Calculated properties

According to HSE06, without spin-orbit coupling, potassium zinc oxide (K₂ZnO₂) (Ibam, No. 72) has a calculated band gap in the photodiode of 3.71 eV.

According to perturbation theory (r²SCAN), rhombohedral Sb₂Te₃ has an electronic permittivity, as AMSET was given it of 35.7.